We ran optB88-vdW on rev-vdW-DF2 geometries on an ordered monolayer of the carboxylic acid C9H18O2 (R-COOH → RCOO* + H*, R = octyl, H* on a surface anion) on bare rutile GeO2(110) (3.74 molecules per nm², 2 per cell) (remark: this kind of calculation missed its lab check; sensitive to the slab's thickness; such changes were mostly too negative) and found that its change in work function on coating (the step in the vacuum level, with no band bending) is -2.50 eV.

We ran BEEF-vdW on rev-vdW-DF2 geometries on an ordered monolayer of the phosphonic acid C10H6F17O3P (R-PO(OH)2 → RPO3H* + H*, R = 1H,1H,2H,2H-perfluorodecyl, H* on a surface anion) on bare rutile SnO2(110) (3.11 molecules per nm², 2 per cell) (remark: this kind of calculation missed its lab check; sensitive to the slab's thickness; such changes were mostly too negative; a proton has passed between the heads, so the equation gives their average form) and found that its change in work function on coating (the step in the vacuum level, with no band bending) is -0.10 eV.

When an ordered monolayer of the phosphonic acid C8H19O3P (R-PO(OH)2 → RPO3H* + ½ H2, R = octyl) on bare Pd(111) surface (4.36 molecules per nm², 2 per cell) is calculated with optB88-vdW on rev-vdW-DF2 geometries (remark: this kind of calculation missed its lab check; r2SCAN+rVV10's magnetism here may be an artefact; such changes were mostly too negative; noisy by about 0.05 eV), the change in work function on coating is -1.32 eV.

When an ordered monolayer of the phosphonic acid C12H11O3P (R-PO(OH)2 → RPO3H* + ½ H2, R = biphenyl-4-yl) on bare Pt(111) surface (3.75 molecules per nm², 1 per cell) is calculated with BEEF-vdW on rev-vdW-DF2 geometries (remark: this kind of calculation missed its lab check; such changes were mostly too negative), the change in work function on coating is -1.83 eV.

We ran r2SCAN+rVV10 on rev-vdW-DF2 geometries on an ordered monolayer of the carboxylic acid C13H23F3O2 (R-COOH → RCOO* + ½ H2, R = 12,12,12-trifluorododecyl) on bare W(110) surface (4.04 molecules per nm², 2 per cell) (remark: this kind of calculation missed its lab check; such changes were mostly too negative; a carboxylate has bent over, and binds through its carbon too) and found that its change in work function on coating is -0.62 eV.

We ran r2SCAN+rVV10 on rev-vdW-DF2 geometries on an ordered monolayer of the amine C12H27N (R-NH2 → RNH2*, R = dodecyl) on bare RuO2(110) (3.4 molecules per nm², 2 per cell) (remark: this kind of calculation missed its lab check; r2SCAN+rVV10's magnetism here may be an artefact; such changes were mostly too negative; without spin, though the layer may be magnetic) and found that its change in work function on coating is -1.85 eV.

When an ordered monolayer of the thiol C4H10S (R-SH → RS* + ½ H2, R = butyl) on bare θ-TaN(0001), ending in Ta (4.48 molecules per nm², 1 per cell) is calculated with BEEF-vdW on rev-vdW-DF2 geometries (remark: this kind of calculation missed its lab check; such changes were mostly too negative), the change in work function on coating is -1.86 eV.

We ran rev-vdW-DF2 on an ordered monolayer of the phosphonic acid C6H6F9O3P (R-PO(OH)2 → RPO3H* + H*, R = 1H,1H,2H,2H-perfluorohexyl, H* on a surface anion) on clean AlN(10-10) (3.24 molecules per nm², 1 per cell) (remark: this kind of calculation missed its lab check; such changes were mostly too negative; protons moved, so the layer isn't quite the equation's product) and found that its change in work function on coating (the step in the vacuum level, with no band bending) is 2.59 eV.

We ran BEEF-vdW on rev-vdW-DF2 geometries on an ordered monolayer of the amine C4H11N (R-NH2 → RNH2*, R = butyl) on bare TiC(100) (4.29 molecules per nm², 2 per cell) (remark: this kind of calculation missed its lab check; such changes were mostly too negative) and found that its change in work function on coating is -2.20 eV.

When an ordered monolayer of the carboxylic acid C12H25NO2 (R-COOH → RCOO* + H*, R = 11-aminoundecyl, H* on a surface anion) on bare m-HfO2(-111) surface (4.58 molecules per nm², 2 per cell) is calculated with BEEF-vdW on rev-vdW-DF2 geometries (remark: this kind of calculation missed its lab check; such changes were mostly too negative), the change in work function on coating (the step in the vacuum level, with no band bending) is -2.08 eV.

When an ordered monolayer of the thiol C10H5F17S (R-SH → RS* + ½ H2, R = 1H,1H,2H,2H-perfluorodecyl) on bare Nb(110) surface (3.72 molecules per nm², 2 per cell) is calculated with optB88-vdW on rev-vdW-DF2 geometries (remark: this kind of calculation missed its lab check; such changes were mostly too negative; noisy by about 0.05 eV), the change in work function on coating is 0.19 eV.

When an ordered monolayer of the amine C6H7N (R-NH2 → RNH2*, R = phenyl) on bare Cu(100) (4.51 molecules per nm², 2 per cell) is calculated with optB88-vdW on rev-vdW-DF2 geometries (remark: this kind of calculation missed its lab check; such changes were mostly too negative; noisy by about 0.05 eV; not every molecule is bonded to the surface), the change in work function on coating is -1.27 eV.

When an ordered monolayer of the phosphonic acid C8H19O3P (R-PO(OH)2 → RPO3H* + ½ H2, R = octyl) on bare Ni(111) surface (3.85 molecules per nm², 1 per cell) is calculated with rev-vdW-DF2 (remark: this kind of calculation missed its lab check; such changes were mostly too negative), the change in work function on coating is -1.17 eV.

When an ordered monolayer of the carboxylic acid C12H24O3 (R-COOH → RCOO* + ½ H2, R = 11-hydroxyundecyl) on bare Co(0001) (3.81 molecules per nm², 1 per cell) is calculated with rev-vdW-DF2 (remark: this kind of calculation missed its lab check; such changes were mostly too negative), the change in work function on coating is -2.43 eV.

When an ordered monolayer of the aminosilane C10H17NSi (O-H* + R-SiMe2(NMe2) → O-SiMe2R* + HNMe2, R = phenyl) on 4H-SiC(0001) with one OH on every top-layer Si atom (2.44 molecules per nm², 1 per cell) is calculated with r2SCAN+rVV10 on rev-vdW-DF2 geometries (remark: this kind of calculation missed its lab check; on the hexagonally stacked one of this polytype's two terraces; such changes were mostly too negative; the uncoated slab has two close forms, which differ in work function), the change in work function on coating (the step in the vacuum level, with no band bending) is -0.17 eV.

When an ordered monolayer of the phosphonic acid C7H9O3P (R-PO(OH)2 → RPO3H* + ½ H2, R = benzyl) on bare Al(111) surface (4.15 molecules per nm², 2 per cell) is calculated with optB88-vdW on rev-vdW-DF2 geometries (remark: this kind of calculation missed its lab check; such changes were mostly too negative; noisy by about 0.05 eV; a thicker slab binds a little more weakly), the change in work function on coating is -1.58 eV.